## α-iron(001) surface, 9.8 Å thin film
DFT (PBE) results
density of states within about 0.2 eV of the Fermi level: 1.078 states/eV per atom
spin polarisation near the Fermi level: -15.43 %
largest spin moment on one atom: 3.087 μB

## CN2Ta3(010) surface (Amm2), 4.5 Å thin film
DFT (PBEsol) results
density of states within about 0.2 eV of the Fermi level: 0.956 states/eV per atom